| formula | system | method | remark | result |
|---|---|---|---|---|
| a free-standing (111) film of 2 cation layers cut from polar orthorhombic (Pca21) ZrO2 | polar axis c, with 4 × (O replaced by 2 F) on each face per 46 Å² cell, faces named by its polarization as cut | one-shot HSE06 on r2SCAN+rVV10 orbitals and geometries | not checked against measurements; the film left that phase as it relaxed, and what it became depends on the search; the phase may yet survive in DFT; the k-mesh can miss a band edge | ionization energy I at the face with positive polarization charge 10.42 eV; ionization potential (IP) of the negative polar face 9.99 eV; P+ surface electron affinity 4.25 eV; E_vac − E_CBM at the negative polar face 3.82 eV; computed band gap E_g (counting any surface states) 6.17 eV |
| polar o-phase (Pca21) Hf0.5Zr0.5O2 (111) film with 2 layers of metal ions and vacuum on both sides | polar axis along c, alternating Hf and Zr planes, clean surfaces | one-shot HSE06 on r2SCAN+rVV10 orbitals and geometries | this method missed its lab check; the k-mesh can miss a band edge | bulk-based ionization potential (IP) of the positive polar face 7.61 eV; E_vac − E_VBM(bulk) at the negative polar surface 8.37 eV |
| polar o-phase (Pca21) HfO2 (010) film with 4 layers of metal ions and vacuum on both sides | polar c axis, 2 O replaced with F (2 F per O) on each face of a 26 Å² surface cell | one-shot HSE06 on r2SCAN+rVV10 orbitals and geometries | this method missed its lab check; it may have no barrier to the lower form; only metastable; the k-mesh can miss a band edge | bulk-referenced ionization potential on the side with the higher vacuum level 10.85 eV; E_vac − E_VBM(bulk) on the side with the lower vacuum level 8.54 eV |